We ran r²SCAN-D4//ωB97X-D3(BJ) on the gas-phase dissociative electron attachment e⁻ + GaMe2(OSiMe3) → GaMe(OSiMe3)⁻ + CH3 (remark: not checked against measurements) and found that its 0 K thermochemical limit for the reaction is 1.43 eV. When the unimolecular decomposition Fe(CO)3(NH3)⁻ → NH3 + Fe(CO)3⁻ in vacuum is calculated with ωB97M-V//ωB97X-D3(BJ) (remark: not checked against measurements; spin-contaminated; a ground state's spin is unsure), the energy change on dissociation at 0 K is 0.29 eV. When the reaction Mo(CO)6 → Mo(CO)5* + CO* at a full inhibitor layer of butylphosphonic acid (bound by BuPO3H2 → PC4H10O3* + ½ H2; 5.9 per nm²), less one molecule per cell, on Mo(110) (clean surface) (in-plane cell area 1.54 nm², pressure of the gas 10 Pa) is calculated with transition-state theory on r²SCAN+rVV10 (remark: not checked against measurements; from a constrained structure, not a true saddle; the final products' energy is unknown; the reference layer relaxed to a lower form; with estimated vibrations), the log10 of the net rate per site in s⁻¹ at 150 °C, ignoring competing reactions is -81.2, the log10 of the net rate per site in s⁻¹ at 250 °C, ignoring competing reactions is -66.4 and the log10 of the net rate per site in s⁻¹ at 350 °C, ignoring competing reactions is -56.3. When tantalum nitride [P-6m2, no. 187] is calculated with PBEsol on rescaled r²SCAN geometries (remark: not checked against measurements), the area-normalised bulk conductance in the ballistic limit ([10-10] direction, 300 K) is 0.0464 ×10¹⁵ S/m². When an In atom (neighbours O at 2.11, 2.12, 2.16, 2.18, 2.30 and 2.41 Å; nearest metal Ga at 3.00 Å; 2.46 Å from the defect) at interstitial H (charge +1; as a hydroxyl; nearest metals Zn at 2.3 Å, Zn at 2.5 Å, In at 2.5 Å, In at 2.6 Å and In at 2.8 Å) in amorphous InGaZnO4 is calculated with LAK ΔSCF on r²SCAN geometries (remark: not checked against measurements; a learned potential made the glass; without the cell's charged background, about 0.2 eV higher per unit of positive charge), the ΔEB(In 3d) with respect to the pristine-film In average is -0.22 eV. We ran optB88-vdW//r²SCAN+rVV10 on tricarbonyl(cycloheptatriene)molybdenum adsorbed on a-SiO2 with an OH site density of 4.1 sites/nm² (1.45 nm² supercell) (remark: not checked against measurements; one patch of a glass that a learned potential made; the slab has a lower form) and found that its non-dissociative adsorption energy (negative if bound) is -1.39 eV. We ran optB88-vdW//r²SCAN+rVV10 on HfCl4 adsorbed on a full inhibitor layer of pyridine (bound by pyridine → C5H4N* + H*; 3.8 per nm²) on clean TiSi2(001) with the C54 structure (1.57 nm² supercell) (remark: not checked against measurements; the slab has a lower form) and found that its non-dissociative adsorption energy (negative if bound) is -0.74 eV. We ran rev-vdW-DF2 on NO on Ru(0001)-(1×1)-H with H in fcc hollow sites (associative (non-dissociative) adsorption at 0.99 nm⁻²) (remark: a bond of the surface opens) and found that its shortest N-Ru bond length between adsorbate and surface is 2.05 Å. We ran HSE06 ΔSCF on r²SCAN+rVV10 geometries on a Cl atom (bonded to Hf of the surface) of reacted SiMe3Cl (split into C3H9Si (on O) and Cl (on Hf)) on fluorinated monoclinic HfO2(001), with 7.6 bridging F per nm² (coverage 0.95 per nm²) (remark: not checked against measurements; one of several forms of this termination; the surface is metastable, as it has a lower form; other products may be lower) and found that its Cl 2p3/2 binding energy minus that of Cl bonded to Si in gaseous SiMe3Cl is -1.66 eV. We ran RPBE//rev-vdW-DF2 on the reaction Ni(dmap)* + H* → Ni* + Hdmap* on Ni(111) (Hdmap: 1-dimethylamino-2-propanol, dmap: 1-dimethylamino-2-propoxide) (remark: this method puts whole depositions too far uphill) and found that its surface reaction energy ΔE, each adsorbate in its own cell is 1.21 eV. When the reactant complex of the gas-phase reaction HfCp2Cl2 + cyclo[OSiH2OSiH2] → Hf(OSiH2OSiH2Cl)Cp2Cl (singlet; second reactant: a molecular model of a siloxane ring of two Si; surface modeled: silica) is calculated with PBE0-D3(BJ)//ωB97X-D3(BJ) (remark: not checked against measurements), the 298 K enthalpy referenced to the isolated reactants is -50.0 kJ mol⁻¹. We ran r²SCAN on PBEsol geometries on randomly placed V atoms on Al sites in Al3V [I4/mmm] (D022 structure, 6.2 per 100 lattice sites, or 8% of the Al sites, begun with parallel moments) (remark: some moments ended antiparallel, which may not be the lowest order; this functional tends to overestimate metals' moments) and found that its magnetic moment magnitude averaged over atoms is 0.08 Bohr magnetons and its largest local magnetic moment magnitude is 1.46 Bohr magnetons.